{"formula": "cubic palladium diselenide", "case": "Li_Pd defect, 1 out of 8", "xc": "LDA", "D(E) averaged from about 0.4 eV below to about 0.4 eV above EF [states/eV per atom]": 0.545}
{"formula": "rhombohedral Ru-Pt-Al compound RuPtAl4", "sg": "#166", "xc": "LDA", "D(E) averaged from about 0.4 eV below to about 0.4 eV above EF [states/eV per atom]": 0.452}
{"formula": "Hf4AlP", "sg": "I422", "xc": "r2SCAN", "D(E) averaged from about 0.4 eV below to about 0.4 eV above EF [states/eV per atom]": 0.415}
{"formula": "tetragonal Y-Ir-Au compound Y4Ir3Au", "sg": "#123", "case": "Ta_Y defect (13-fold site), 6.25% Ta doping", "xc": "HISS", "D(E) averaged from about 0.4 eV below to about 0.4 eV above EF [states/eV per atom]": 0.367}
{"formula": "tetragonal Hf-Rh-Pt-Zn compound HfRhPtZn", "sg": "#119", "xc": "HISS", "D(E) averaged from about 0.4 eV below to about 0.4 eV above EF [states/eV per atom]": 0.215}
{"formula": "trigonal hafnium zirconium tantalum sulfide Hf3ZrTaS10", "sg": "#156", "xc": "TPSS", "D(E) averaged from about 0.4 eV below to about 0.4 eV above EF [states/eV per atom]": 0.222}
{"formula": "trigonal Rh-Co-Ag compound RhCo2Ag", "sg": "#156", "case": "Zn_Co defect (next to 9 Co and 3 Rh), 1 out of 18", "xc": "r2SCAN", "remark": "doubtful: the cells may differ in a second way, such as a distortion that only some of them made, so their differences needn't come from the stated change", "D(E) averaged from about 0.4 eV below to about 0.4 eV above EF [states/eV per atom]": 0.703}
{"formula": "monoclinic zirconium hafnium molybdenum carbide Zr2HfMoC4", "sg": "#10", "xc": "PBEsol", "D(E) averaged from about 0.4 eV below to about 0.4 eV above EF [states/eV per atom]": 0.347}
{"formula": "orthorhombic yttrium cobalt nickel arsenide Y2CoNi3As4", "sg": "#21", "xc": "PBEsol", "remark": "doubtful: it relaxed to a cell whose proportions differ from the given one's by over 8%", "D(E) averaged from about 0.4 eV below to about 0.4 eV above EF [states/eV per atom]": 0.526, "near-EF spin polarization [%]": -12.98, "largest single-site spin moment (m_max) [Bohr magnetons]": 0.519}
{"formula": "ScIr2As2", "sg": "Fmmm", "xc": "r2SCAN", "D(E) averaged from about 0.4 eV below to about 0.4 eV above EF [states/eV per atom]": 0.551}
{"formula": "hexagonal Ta-Ru compound TaRu3", "sg": "#194", "xc": "rVV10", "D(E) averaged from about 0.4 eV below to about 0.4 eV above EF [states/eV per atom]": 1.196}
{"formula": "GdPdCd", "sg": "P31m", "case": "Ag substituting for Pd (next to 6 Cd and 3 Gd), 1 in 9", "xc": "r2SCAN", "D(E) averaged from about 0.4 eV below to about 0.4 eV above EF [states/eV per atom]": 0.630, "near-EF spin polarization [%]": 7.75, "net magnetic moment of the simulation cell (spin only) [Bohr magnetons]": 67.21, "largest single-site spin moment (m_max) [Bohr magnetons]": 6.901}
{"formula": "rhombohedral niobium tungsten titanium carbide Nb2WTiC4", "sg": "#160", "case": "Ti_W^× defect, 32 atoms per supercell", "xc": "r2SCAN+SOC", "D(E) averaged from about 0.4 eV below to about 0.4 eV above EF [states/eV per atom]": 0.310}
{"formula": "tetragonal Fe-Rh-Cu compound Fe3Rh4Cu", "sg": "#123", "case": "Ni_Cu defect, 1 out of 4", "xc": "N12", "D(E) averaged from about 0.4 eV below to about 0.4 eV above EF [states/eV per atom]": 1.148, "near-EF spin polarization [%]": -9.02, "net magnetic moment of the simulation cell (spin only) [Bohr magnetons]": 50.84, "largest single-site spin moment (m_max) [Bohr magnetons]": 2.973}
{"formula": "TiHf2NbC4", "sg": "R3m", "case": "neutral Ti-on-Nb antisite, 32-atom cell", "xc": "r2SCAN+SOC", "D(E) averaged from about 0.4 eV below to about 0.4 eV above EF [states/eV per atom]": 0.201}
{"formula": "tetragonal lanthanum nickel silver silicide La2Ni3AgSi4", "sg": "#115", "xc": "PBEsol", "D(E) averaged from about 0.4 eV below to about 0.4 eV above EF [states/eV per atom]": 0.529}
{"formula": "orthorhombic Pt-Ni-Al compound PtNi5Al6", "sg": "#47", "case": "O_i^× defect, 24 atoms per supercell", "xc": "AM05", "D(E) averaged from about 0.4 eV below to about 0.4 eV above EF [states/eV per atom]": 0.371}
{"formula": "TaIr", "sg": "Pmma", "case": "Cd substituting for Ir (site 2 of 2), 1 in 12", "xc": "SCAN+rVV10", "D(E) averaged from about 0.4 eV below to about 0.4 eV above EF [states/eV per atom]": 0.714}
{"formula": "monoclinic palladium indium oxide Pd2InO4", "sg": "#15", "case": "Sn_In defect, 1 out of 4", "xc": "r2SCAN+rVV10", "D(E) averaged from about 0.4 eV below to about 0.4 eV above EF [states/eV per atom]": 0.187}
{"formula": "L12 NbIr3", "xc": "r2SCAN", "D(E) averaged from about 0.4 eV below to about 0.4 eV above EF [states/eV per atom]": 0.384}
{"formula": "tetragonal Hf3TiC2N2", "sg": "#123", "case": "Ti_Hf^× defect (next to 2 C and 4 N), 32 atoms per supercell", "xc": "TM", "D(E) averaged from about 0.4 eV below to about 0.4 eV above EF [states/eV per atom]": 0.289}
{"formula": "tetragonal Ta-Ir compound Ta4Ir5", "sg": "#139", "case": "Pd_Ir defect (next to 6 Ir and 6 Ta), 1 out of 15", "xc": "HSE06", "D(E) averaged from about 0.4 eV below to about 0.4 eV above EF [states/eV per atom]": 0.509}
{"formula": "tetragonal Pt-Ni-Cu-Al compound PtNi2CuAl4", "sg": "#99", "case": "Ge_Al defect (next to 6 Al and 8 Ni), 1 out of 16", "xc": "optB86b-vdW", "D(E) averaged from about 0.4 eV below to about 0.4 eV above EF [states/eV per atom]": 0.339}
{"formula": "monoclinic scandium aluminum indium telluride Sc2Al3InTe8", "sg": "#12", "xc": "PBEsol", "D(E) averaged from about 0.4 eV below to about 0.4 eV above EF [states/eV per atom]": 0.374, "excess enthalpy over a mechanical mixture of Imma ScIn2Te4 and Imma ScAl2Te4 [meV atom⁻¹]": 6.353}